Computed values

At the r2SCAN level, K₂Te₂O₅ [P2₁/c] shows a closest Te–O contact distance of 1.84 Å and a closest K–O contact distance of 2.68 Å.
According to r²SCAN+rVV10, BaAg₂SnSe₂S₂ [C2] has a Pugh ratio (K/G) of 2.40, a longitudinal wave velocity of 3.29 km/s, a shear sound velocity of 1.70 km/s, an average elastic wave velocity v_m of 1.90 km/s, a Debye temperature of 191 K and a κ_L,min of 0.42 W m-1 K-1.
According to r2SCAN, Y2NiGa3 [P3m1] has an Y 4d orbital occupancy per atom of 2.1, a normalized first moment of the occupied Y 4d projected density of states about E_F of -2.26 eV, a Ni 3d orbital occupancy per atom of 8.8, a normalized first moment of the occupied Ni 3d projected density of states about E_F of -1.63 eV, a Ga 4s orbital occupancy per atom of 1.1 and a normalized first moment of the occupied Ga 4s projected density of states about E_F of -6.75 eV.
According to r2SCAN, Li4PdCd [Cmcm] has a small-sphere absorption in water over the 400–700 nm range of 33 μm²/μm³ and a small-sphere absorption in water over the 700–1350 nm range of 2.8 μm²/μm³.
At the r²SCAN+U level, NiIrO₄ [Cmmm] shows a density of electronic states at ε_F of 0.25 per eV per atom.
According to r2SCAN, HfTaGa₆ [P4/mmm] has a Hf 5d partial density of states at the Fermi level per eV per Hf atom of 0.36, a Ta 5d partial density of states at the Fermi level per eV per Ta atom of 0.40, a Ga 4s partial density of states at the Fermi level per eV per Ga atom of 0.008 and a Ga 4p partial density of states at the Fermi level per eV per Ga atom of 0.063.
According to r2SCAN, Nb6CS2 [P21/c] has a volume of 15.3 Å^3/atom.
At the r2SCAN level, Y10Ge3As3 [P-62m] shows an average interband contribution to Im(ε) in the 800–2500 nm range of 18.
At the r²SCAN shifted to the HSE06 gap level, RbFeNpN₃ [P-1] shows a static refractive index n(0) of 2.77, an ε_inf of 7.68, a refractive index n (λ = 589 nm) of 3.13, a long-wavelength Δn of 1.324, a 589 nm birefringence of 2.972 and a direct absorption edge (α = 1 μm⁻¹) of 1.68 eV.
According to r²SCAN+rVV10 shifted to the HSE06 gap, Cu₂C₄N₂H₄SI₂ [P-1] has a static refractive index n(0) of 2.22, an ε_inf of 4.94, a refractive index n (λ = 589 nm) of 2.64, a long-wavelength Δn of 0.329, a 589 nm birefringence of 0.730 and a direct absorption edge (α = 1 μm⁻¹) of 2.09 eV.
At the r2SCAN level, Ag₂CuGeS₄ [Pmn2₁] shows an elastic stiffness C44 of 12.7 GPa, an elastic stiffness C55 of 15.4 GPa and an elastic stiffness C66 of 13.4 GPa.
According to r²SCAN+rVV10, RbAg₂SbS₄ [P3₂21] has an energy above the hull (EAH) of 6 meV per atom, a cohesion energy of 3.27 eV atom⁻¹, a calculated density of 4.36 g/cc and an energy of formation including the spin-orbit interaction of -0.481 eV atom⁻¹.
According to r²SCAN+rVV10, Ba₄Te₃S [P2/c] has a volume of 40.5 Å^3/atom.
At the r2SCAN level, Sr₆RhPt₂ [P-31m] shows an Im ε_inter at ħω = 3 eV of 6.1 and an Im ε_inter at ħω = 5 eV of 3.3.
At the r2SCAN level, Ba₃(BO₃)₂ [C2/m] shows a bulk elastic modulus of 61 GPa.
According to r²SCAN+U, KSrNpCl6 [P-31c] has a zz component of the K electric-field-gradient tensor in its principal axis system of 0.35 ×10²¹ V/m², an electric field gradient asymmetry η at the potassium nucleus of 0.00, a K quadrupolar coupling constant C_Q (absolute value) of 0.509 MHz, a highest nuclear quadrupole resonance frequency of potassium of 0.255 MHz, a zz component of the Sr electric-field-gradient tensor in its principal axis system of 2.82 ×10²¹ V/m² and an electric field gradient asymmetry η at the strontium nucleus of 0.00.